r²SCAN gives Si at the Cu/TaN coincidence phase boundary, (111) plane of Cu against the N-terminated (0001) plane of WC-type TaN (solute coverage 1 atom per 0.66 nm², 4:3 coincidence cell, 30° rotation, TaN strained -0.6% and -0.6%) (remark: not checked against measurements; an idealized interface, with no sites tried inside the TaN) a lowest segregation energy, referenced to a substitutional site in bulk Cu (negative values favour segregation) of -0.50 eV. PBEsol gives S at the Σ13 (510)[001] symmetric tilt grain boundary in fcc Cu (one solute atom per 0.98 nm²) (remark: the same calculation in r2SCAN missed its lab check) a lowest segregation energy, referenced to a substitutional site in bulk Cu (negative values favour segregation) of -0.98 eV. r²SCAN predicts that Ti at the coincidence boundary between Cu (001) and TiN (001) (solute at an Cu site, 1.3 Å from the interface plane, 0.83 nm² of interface per solute atom, matching 13:9 surface unit cells, rotated 33.7°, TiN at 1.5% and 1.5% strain) (remark: not checked against measurements; an idealized interface, with no sites tried inside the TiN) has an impurity segregation energy with respect to the substitutional position in bulk Cu (negative = attractive) of -0.95 eV. RPBE+D4 predicts that Al at the coincidence interface of Cu(111) with two sheets of graphene (one solute atom per 0.66 nm², matched at 12:13 surface cells, rotated by 16.1°, graphene strained by -1.5% and -1.5%) (remark: not checked against measurements; an idealized interface, with no sites tried inside the graphene) has a lowest segregation energy, referenced to a substitutional site in bulk Cu (negative values favour segregation) of -0.09 eV. PBEsol predicts that Al at the coincidence interface of Cu(111) with Si-terminated 3C-SiC(111) (one solute atom per 0.72 nm², matched at 13:9 surface cells, rotated by 13.9°, SiC strained by -1.4% and -1.4%) (remark: not checked against measurements; an idealized interface, with no sites tried inside the SiC) has a lowest segregation energy, referenced to a substitutional site in bulk Cu (negative values favour segregation) of 0.04 eV. r²SCAN predicts that interfacial S in the Cu(111)/bcc-Ta(110) coincidence-lattice supercell (solute coverage 1 atom per 0.78 nm², 14:10 coincidence cell, 10.2° rotation, Ta strained 3.1% and -2.7%) (remark: not checked against measurements; an idealized interface, with no sites tried inside the Ta) has a lowest segregation energy, referenced to a substitutional site in bulk Cu (negative values favour segregation) of -1.47 eV.